Hf₈Ir₄As₃P [Cm]; DFT-PBEsol; ΔE_f: -0.96 eV atom⁻¹
δ-Al₃Ni₂; DFT-HSE06 (remark: doubtful: it includes the strain energy of another functional's geometry); ΔE_f: -0.69 eV atom⁻¹ [experiment: formation enthalpy -282.4 kJ/mol (hexagonal, 298 K)]
Hf₄GaS₈ [F4̄3m]; TPSS (remark: doubtful: it includes the strain energy of another functional's geometry); ΔE_f: -1.42 eV atom⁻¹
Mg₄Hg₂STe₅ [P3m1]; DFT-PBEsol; ΔE_f: -0.56 eV atom⁻¹
In₂AuSb [Amm2]; WC (remark: doubtful: it includes the strain energy of another functional's geometry); ΔE_f: -0.08 eV atom⁻¹
BaCaNb₂O₆ [P4/mmm]; DFT-PBEsol; ΔE_f: -2.94 eV atom⁻¹
La₆GeAs₂ [Amm2]; SevenNet-0 (machine-learned potential); ΔE_f: -0.87 eV atom⁻¹
Pb₂Zr₃O₈ [C2/m]; SevenNet-l3i5 (machine-learned potential); ΔE_f: -2.61 eV atom⁻¹
LiZn2ScO4 [Ama2]; DFT-r2SCAN; ΔE_f: -2.36 eV atom⁻¹
HfV₂NiSi₂ [R3̄m]; RPA@r2SCAN; ΔE_f: -0.04 eV atom⁻¹
VIr2NbO8 [Cmm2]; SCAN (remark: doubtful: it includes the strain energy of another functional's geometry); ΔE_f: -1.91 eV atom⁻¹
GeSi5 [P3m1]; DFT (LDA) (remark: doubtful: it includes the strain energy of another functional's geometry); ΔE_f: 0.02 eV atom⁻¹
InGeO₃ [P3̄1m]; LAK; ΔE_f: -1.81 eV atom⁻¹
W₃SeS [Cmcm]; DFT (LDA) (remark: doubtful: it includes the strain energy of another functional's geometry); ΔE_f: -0.05 eV atom⁻¹
RuCo₆Ni₂ [Immm]; DFT-r2SCAN (remark: doubtful: two programs disagree under PBEsol); ΔE_f: 0.07 eV atom⁻¹
Fe₂As₂TeSe [P1̄]; DFT-r2SCAN; ΔE_f: -0.18 eV atom⁻¹